* trigonal AlBiCl6 in No. 149: r²SCAN+D3(BJ) formation energy -1.5 eV per atom
* rhombohedral KRb2YI6 in No. 148: rMS-RPBEl formation energy -1.6 eV per atom
* orthorhombic Sr2Bi2O7 in No. 74: r²SCAN+D4 formation energy -1.9 eV per atom
* MnV2S6 in C2/m: rVV10 formation energy -0.9 eV per atom
* cubic AuIn2 in No. 225: DFT (r2SCAN) formation energy -0.3 eV per atom [measured: formation enthalpy -18 kcal/mol (298.15 K)]
* tetragonal LiCu2SbS4 in No. 121: hybrid DFT (HSE06) (remark: doubtful: it includes the strain energy of another functional's geometry) formation energy -0.5 eV per atom
* rhombohedral CuGeAsS in No. 160: PET-MAD-S 1.6 (machine-learned potential) formation energy -0.3 eV per atom
* orthorhombic Zr2CSi in No. 31: DFT (LDA) formation energy -0.6 eV per atom